Simulation summary

formula, space group, case, lab value, functional, remark, work function [eV]
ordered HfSe0.5S0.5Te, -, 2D sheet, -, AM05, -, 4.71
AlCu (110), P4/mmm, 6.0 Å film, -, DFT-LDA, -, 4.54
MoGeSi (010), P2_1/m, 6.8 Å film, -, GGA-PBE, -, 4.56
Pt2Ga3 (0001), P-3m1, 5.2 Å film, -, GGA-PBEsol, -, 4.53
ordered Sc0.5In0.5N (10-10), R-3m, 4.7 Å film, -, GGA-PBE, -, 4.42
hcp Hf (0001), -, 12.6 Å film, "Hf (P63/mmc): work function 3.9 eV (commercially pure, 0.2-3% Zr)", GGA-PBE, -, 4.39
IrPt, -, "(010)-oriented film, about 8 Å thick, with Co for the outermost Ir", -, r²SCAN, -, 4.96
ScIr3, -, "(111) film, about 9 Å thick", -, GGA-PBEsol, -, 4.64
Ru2ZnSi (110), P4/mmm, 8.2 Å film, -, GGA-PBE, -, 4.78
ZrGeSb (100), P4/nmm, 5.7 Å film, -, GGA-PBEsol, -, 4.18
CoCu3 (111), Pm-3m, 8.2 Å film, -, revPBE, -, 4.29
FeCo3 (11-20), P-6m2, 7.4 Å film, -, GGA-PBEsol, -, 4.36
Heusler LiPd2Ge, Fm-3m, "(110) surface, 6.4 Å film", -, GGA-PBEsol, -, 4.10
B20 RuSi (001), -, 9.4 Å film, -, HSE, -, 4.82
PdNiGe2, Pmn21, "(010) surface, 5.6 Å film", -, GGA-PBE, -, 4.22
PdNiSi2 (100), Pmn2_1, 5.1 Å film, -, GGA-PBE, -, 4.36
SnTe5, -, 2D sheet, -, GGA-PBEsol, -, 4.87
Ni3Pd, -, "(111)-oriented film, about 8 Å thick", -, GGA-PBE, -, 5.00
GeSiCSn (11-20), P3m1, 5.6 Å film, -, GGA-PBEsol, -, 4.96
FeB-type HfSi (001), Pnma, 10.4 Å film, -, GGA-PBEsol, -, 4.09
C, -, 2D sheet, -, PW91, -, 4.42
In (10-10), P6_3/mmc, 14.5 Å film, In (phase not stated): work function 4.12 eV (polycrystal or average over low-index faces), SCAN, -, 3.99
AgAl (11-20), R-3m, 13.3 Å film, -, DFT-LDA, -, 4.60
Mo, -, "(111) film, about 8 Å thick, with Fe for the outermost Mo", -, GGA-PBEsol, -, 4.40
NaCl-type YAs (001), -, 23.0 Å film, -, r²SCAN, -, 4.04
Ca2CuO2Cl2 (100), I4/mmm, 3.8 Å film, -, GGA-PBEsol, -, 5.31
NbSTe, R3m, "2D sheet, 1 layer", -, PBE+D3(BJ), doubtful, 4.90
Ga2SeS, -, "neutral Ga-on-Se antisite in a sheet, 32-atom cell", -, DFT-LDA, doubtful, 5.37
Cu2SeBr (11-20), R3m, 5.8 Å film, -, GGA-PBEsol, -, 5.67
Heusler MnCo2Si (110), Fm-3m, 7.9 Å film, -, GGA-PBEsol, -, 4.88
PtPdMg2 (010), C2/m, 9.0 Å film, -, r²SCAN, -, 3.84
W3GeSi5 (010), Fmm2, 6.9 Å film, -, GGA-PBE, -, 4.34